Computed values

Within HSE, the (10-10) surface of Pd2NiSb6 [P-31m] (22.9 Å film) is found to have a calculated band gap of 0.00 eV.

Within EAM (force field), Ag3NiPd4 [Fmmm, #69] is found to have a bulk modulus of 156 GPa.

A substitutional Pd impurity at the Au site (Pd_Au) in AuCuZr [P-6m2, #187] (with 11.1% palladium) was studied in HSE, where its density of states within about 0.4 eV of the Fermi level equals 0.547 states/eV per atom.

Within GGA-PBEsol, GeNiSr2 [R3m, #160] is found to have a calculated band gap of 0.00 eV.

ordered CuAlSTe0.25Se0.75 [Pm, #6] was studied in GGA-PBEsol, where its calculated band gap equals 0.00 eV.

A neutral In vacancy (V_In) in ordered In0.5Ga0.5AlO3 [R-3, #148] (simulation box of 40 atoms) was studied in r2SCAN+rVV10, where its net spin moment of the cell equals 3 μB and its largest spin moment on one atom equals 0.321 μB.

A free-standing 2D crystal of niobium(IV) telluride [P-6m2, #187] (2-layer-thick film) was studied in PBEsol+DMFT, where its largest lasting moment of a d shell in the paramagnet equals 0.312 μB, its largest instantaneous moment of a d shell equals 1.762 μB and its mass enhancement of the quasiparticles equals 1.213.

Within r2SCAN+SOC, the Mo6VW5(001) surface [Immm, #71] (6.6 Å slab) is found to have a work function of 4.81 eV.

Within r²SCAN, Pd substituting for Ni in MoPt3Ni3 [P63/m] (1 in 12) is found to have a density of states within about 0.4 eV of the Fermi level of 0.914 states/eV per atom.

Within LAK, Zr2TiPt4Si4 [Immm] (remark: doubtful: it includes the strain energy of another functional's geometry) is found to have an energy of mixing from Zr3Pt4Si4 and Ti3Pt4Si4 in the Immm structure of 47.54 meV/atom.

Within DFT-LDA, CrFeIr2 [Pmm2, #25] is found to have a density of states within about 0.4 eV of the Fermi level of 0.946 states/eV per atom.

the ordered Sb2Se0.5Te2.5(100) surface [Imm2, #44] (8.7 Å slab) was studied in AM05 (remark: doubtful: it includes the strain energy of another functional's geometry), where its surface energy equals 0.17 J/m2.

A substitutional Cd impurity at the Sc site (Cd_Sc) (site 2 of 3) in ordered YSc1.5Al0.5N3 [C2, #5] (site fraction 1/9) was studied in HSE (remark: doubtful: it includes the strain energy of another functional's geometry), where its substitution energy equals 6.53 eV.

Within r²SCAN, AsIn6Sb5 [P-1, #2] is found to have a density of states within about 0.4 eV of the Fermi level of 0.525 states/eV per atom.

the Cu4PdZn5(110) surface [P4/mmm, #123] (6.3 Å slab) was studied in r²SCAN (remark: doubtful: the cells may differ in a second way, such as a distortion that only some of them made, so their differences needn't come from the stated change), where its work function equals 4.70 eV.

Within SG4, Chevrel phase CaMo6S8 is found to have a density of states within about 0.4 eV of the Fermi level of 0.543 states/eV per atom.

Sn4Cd4S4Te3Se [Fmm2] was studied in r²SCAN, where its volume equals 26.0 Å³/atom.

the Ag2Al(110) surface [P4/nmm, #129] (8.1 Å slab) was studied in GGA-PBEsol, where its work function equals 4.39 eV.

Within DFT-LDA, a sheet of Bi2Te3 [Pnma] (2 layers) is found to have an electron affinity of 4.50 eV. In experiments on Bi2Te3 (R-3m), the electron affinity is 5.2 eV.

Within GGA-PBEsol, the GaRh3(100) surface [Pmmn, #59] (8.7 Å slab) is found to have a density of states within about 0.2 eV of the Fermi level of 1.160 states/eV per atom.

the FMoO4Sc(110) surface [C2/m, #12] (10.5 Å slab) was studied in MS0, where its ionization potential equals 8.93 eV.

LaRhScSi2 [I-4m2, #119] was studied in r²SCAN, where its lattice constant a equals 4.199 Å, its lattice constant c equals 11.11 Å, its density equals 5.817 g/cm³, its mean distance to the nearest neighbour equals 2.661 Å and its shortest distance between two atoms equals 2.434 Å.

Within GGA-PBEsol, GeO5Sc2 [I41/amd, #141] is found to have a formation energy of -2.89 eV/atom.

Within r²SCAN, the Pd3Ti2(110) surface [Cmcm, #63] (8.9 Å slab) is found to have a density of states within about 0.2 eV of the Fermi level of 0.833 states/eV per atom.